Computed values

DFT (PBEsol) run on cubic Ni4RhTa (space group F-43m), +0.75% biaxial strain in the (001) plane (remark: without LO-TO splitting) finished: top optical phonon = 434 cm⁻¹
AM05 run on Ti2Rh (space group I4/mmm), -3% uniaxial strain along [001] (remark: without LO-TO splitting) finished: top optical phonon = 351 cm⁻¹
HSE06 hybrid DFT run on SrBi2HfO6 (space group R3) (remark: without LO-TO splitting) finished: top optical phonon = 643 cm⁻¹
DFT (PBEsol) run on tetragonal ZnPt2Y3 (space group P4/mmm) (remark: without LO-TO splitting) finished: top optical phonon = 195 cm⁻¹
r²SCAN+rVV10 run on monoclinic Fe2PbI6 (space group C2/m) (remark: without LO-TO splitting) finished: top optical phonon = 166 cm⁻¹
r2SCAN meta-GGA run on tetragonal ordered Cd0.6Hg0.4S (space group I-4m2) (remark: without LO-TO splitting) finished: top optical phonon = 286 cm⁻¹
r2SCAN meta-GGA run on monoclinic AlGaSSe2 (space group Cc), -4.5% biaxial strain in the (001) plane, other dimensions held (remark: without LO-TO splitting) finished: top optical phonon = 504 cm⁻¹
r2SCAN meta-GGA run on CsBeBrCl2 (space group Cc), +1.2% uniaxial strain along [100] (remark: without LO-TO splitting) finished: top optical phonon = 597 cm⁻¹
PET-OMAD-S+D3(BJ) (machine-learned potential) run on CsRbLi2SnSe4 (space group P2) (remark: without LO-TO splitting) finished: top optical phonon = 404 cm⁻¹
DFT (PBEsol) run on MgGeN2 (space group I-42d) (remark: without LO-TO splitting) finished: top optical phonon = 737 cm⁻¹
HSE06 hybrid DFT run on tetragonal MgBaAsBr (space group P4/nmm), -1% biaxial strain in the (110) plane (remark: without LO-TO splitting) finished: top optical phonon = 272 cm⁻¹
r2SCAN meta-GGA run on Ga2STe2 (space group Imm2) (remark: without LO-TO splitting) finished: top optical phonon = 371 cm⁻¹
r²SCAN+D3(BJ)-ATM run on CaInAsO (space group P63mc) (remark: without LO-TO splitting) finished: top optical phonon = 569 cm⁻¹
r2SCAN meta-GGA run on Ga3In2Bi5 (space group I-4m2) (remark: without LO-TO splitting) finished: top optical phonon = 185 cm⁻¹
HSE06 hybrid DFT run on Na2RbRhCl6 (space group R3) (remark: without LO-TO splitting) finished: top optical phonon = 315 cm⁻¹
DFT (PBEsol) run on LiNbO3-type TiZnO3 (space group R3c), +1.6% uniaxial strain along [1-100] (remark: without LO-TO splitting) finished: top optical phonon = 762 cm⁻¹
r2SCAN meta-GGA run on tetragonal TaLaN2Se (space group P4mm) (remark: without LO-TO splitting) finished: top optical phonon = 581 cm⁻¹
r²SCAN+D3(BJ) run on monoclinic C2H3AgClN (space group P21/m), at 1.5 GPa (remark: without LO-TO splitting) finished: top optical phonon = 3125 cm⁻¹
r²SCAN+D3(BJ) run on 1T-HfSe2 (space group P-3m1), +1.6% uniaxial strain along [1-100], other dimensions held (remark: without LO-TO splitting) finished: top optical phonon = 218 cm⁻¹
HSE06+D3 run on monoclinic LuSbI6 (space group C2) (remark: without LO-TO splitting) finished: top optical phonon = 163 cm⁻¹
BEEF-vdW run on cubic ordered BaHf0.5Zr0.5O3 (space group Fm-3m), -2% biaxial strain in the (001) plane (remark: without LO-TO splitting) finished: top optical phonon = 822 cm⁻¹
DFT (PBEsol) run on tetragonal ordered KCsS0.5Se0.5 (space group P4mm) (remark: without LO-TO splitting) finished: top optical phonon = 196 cm⁻¹
MACE-MPA-0 (machine-learned potential) run on tetragonal In2Zn2NiPdTi2 (space group P-4m2), on the lattice of Zr2PdNiZn2In2 (remark: without LO-TO splitting) finished: top optical phonon = 198 cm⁻¹
r2SCAN meta-GGA run on AuAlSe2O8 (space group C2/m) (remark: without LO-TO splitting) finished: top optical phonon = 963 cm⁻¹
r2SCAN meta-GGA run on tetragonal BeLi2SiTe4 (space group I-4), at 2 GPa (remark: without LO-TO splitting) finished: top optical phonon = 463 cm⁻¹
AM05 run on Hf2NbSb (space group P4/mmm) (remark: without LO-TO splitting) finished: top optical phonon = 206 cm⁻¹
GFN1-xTB (tight binding) run on trigonal Sn4Ge7Si (space group P3m1) (remark: without LO-TO splitting) finished: top optical phonon = 292 cm⁻¹
r²SCAN+rVV10 run on monoclinic TiZr2Te6 (space group C2/m) (remark: without LO-TO splitting) finished: top optical phonon = 240 cm⁻¹
DFT-LDA run on tetragonal Y2SiS (space group P4/mmm), on the lattice of Y2SiSe (remark: without LO-TO splitting) finished: top optical phonon = 298 cm⁻¹
r2SCAN meta-GGA run on tetragonal CdSiN2 (space group I-42d), at 15 GPa (remark: without LO-TO splitting) finished: top optical phonon = 991 cm⁻¹
MACE-MPA-0 (machine-learned potential) run on tetragonal W2BiAgO8 (space group I-4) (remark: without LO-TO splitting) finished: top optical phonon = 842 cm⁻¹
DFT-LDA run on WC-type MoN (space group P-6m2) (remark: without LO-TO splitting) finished: top optical phonon = 524 cm⁻¹